Computed values

DFT (PBE) predicts that H2O (space group Cmc21) has a total magnetic moment per atom of 0.00 μB per atom.
r2SCAN+rVV10 predicts that Zn$_3$KCs$_2$As$_3$ (space group P-62m) has an average volume per atom of 28.9 A^3/atom.
r2SCAN meta-GGA predicts that B20 CoSi (space group P213) (no spin) has an E$_{form}$ of -0.48 eV atom⁻¹. Experimentally, CoSi (P213) has a formation enthalpy of -100.8 kJ/mol (298 K).
r2SCAN meta-GGA gives Cd$_2$PtSr (space group Cmcm) an incompressibility of 55 GPa.
r2SCAN meta-GGA predicts that RhZnF$_6$ (space group R-3) has a computed band gap of 0.35 eV.
HSE06 hybrid DFT gives PbSrP$_2$Se$_6$ (space group Pc) a computed minimum direct band gap of 2.80 eV.
r2SCAN+U gives SnFeF$_8$ (space group C2/m) an E$_{form}$ of -2.34 eV atom⁻¹.
r2SCAN meta-GGA gives AuCuRb$_2$F$_8$ (space group Fmmm) an average volume per atom of 18.1 A^3/atom.
r2SCAN+rVV10 gives ZrGaS$_3$ (space group P3m1) an E$_{form}$ of -1.38 eV atom⁻¹.
r2SCAN+rVV10 gives Y$_2$CaSe$_4$ (space group Fd-3m) an E$_{form}$ of -2.17 eV atom⁻¹.
r2SCAN+rVV10 gives Li3Ni2Mn3O8 (space group R-3m) a density of 5.01 g/cm3, a decomposition energy (negative if stable) of 79 meV/atom and an energy of cohesion of 4.90 eV atom⁻¹.
DFT (PBE) gives BeNaP (space group P6$_3$/mmc) an average volume per atom of 17.3 A^3/atom.
DFT (PBE) predicts that LaCaB$_8$ (space group Cmmm) has an average volume per atom of 10.8 A^3/atom.
r2SCANh gives AlNaO$_2$ (space group Pna2$_1$) a computed minimum direct band gap of 5.59 eV and a density of 2.79 g/cm3. Measurements on it find a density of 2.69 g/cm³.
r2SCAN+rVV10 gives ThSe$_2$ (space group Fm-3m) an E$_{form}$ of -2.00 eV atom⁻¹.
r2SCAN meta-GGA gives RaSrHf2O6 (space group P42/mcm) a density of 8.79 g/cm3, a decomposition energy (negative if stable) of 24 meV/atom and an energy of cohesion of 6.89 eV atom⁻¹.
r2SCAN meta-GGA predicts that Ru$_2$NaP$_2$ (space group I4/mmm) (spin-restricted) has a shear modulus of 65 GPa and an E of 160 GPa.
r2SCAN meta-GGA gives InHg$_2$K (space group Fm-3m) an E$_{form}$ of -0.18 eV atom⁻¹.
r2SCAN meta-GGA predicts that RbTbZnTe3 (space group Cmcm) has an exothermicity of the O$_2$ uptake reaction of 7.50 eV per molecule and an O$_2$ uptake by weight in the first reaction step of 2.3 %.
r2SCAN+rVV10 gives MoO$_3$H (space group Ama2) a total magnetic moment per atom of 0.00 μB per atom.
r2SCAN meta-GGA predicts that AgAsSeS (space group Cc) has an E$_{form}$ of -0.14 eV atom⁻¹.
HSE06+D3 predicts that SiS$_2$ (space group P2$_1$/c) has a computed minimum direct band gap of 4.13 eV, a density of 2.33 g/cm3 and a decomposition energy (negative if stable) of -471 meV/atom. When SiS2 (orthorhombic, Ibam) is measured, the density is 2.04 g/cm³.
G₀W₀@r2SCAN (with r2SCAN's spin-orbit coupling added) predicts that TlSe-type InTlS$_2$ (space group I4/mcm) has a computed lowest direct energy gap at the G0W0 level including spin–orbit interaction of 1.66 eV and a computed energy of the minimum direct gap above E$_g$ in G₀W₀ with SO coupling of 0.00 eV.
r2SCAN+rVV10 predicts that ScCr4N5 (space group I4/m) has an average volume per atom of 9.3 A^3/atom.